Crystal	Space group	Functional	Wannier-Mott exciton binding energy [eV]	Exciton Bohr radius (Wannier-Mott model) [Å]
CsAs4O6Cl	P6/mmm	the Wannier-Mott model (on r²SCAN's masses and permittivity)	0.607	3.4
trirutile ZnTa2O6	-	the Wannier-Mott model (on r²SCAN's masses and permittivity)	0.433	3.3
strontium fluoride (SrF2)	Pnma	the Wannier-Mott model (on r²SCAN's masses and permittivity)	1.010	3.1
Li2InGaTe4	I-4	the Wannier-Mott model (on r²SCAN's masses and permittivity)	0.052	21.2